First-principles data

Calculations on the (010) surface of Rb4Au2O in C2/m (4.3 Å film) with vdW-DF-cx yield an electron affinity of 0.58 eV.
Calculations on a sheet of BiSF with DFT (r2SCAN) (remark: doubtful) yield an electron affinity of 5.00 eV.
With DFT (r2SCAN), we obtain for the (010) surface of orthorhombic Ag2BaTe2 in Pnma (9.2 Å film) an electron affinity of 2.87 eV.
Calculations on the (110) surface of triclinic GaFrSSe in P-1 (10.6 Å film) with DFT (r2SCAN) yield an electron affinity of 2.21 eV.